[Meep, on r²SCAN with the gap of HSE06] A-site-ordered quadruple perovskite PbHg₃Ti₄O₁₂ (#204): metalens zone efficiency at 633 nm = 74 %